First-principles data

| Compound | Symmetry | Theory | Remark | top zone-centre optical mode [cm⁻¹] |
|---|---|---|---|---|
| PtCu₂Al | R3̄m, rhombohedral | PET-OMat-S (machine-learned potential) | without LO-TO splitting | 318 |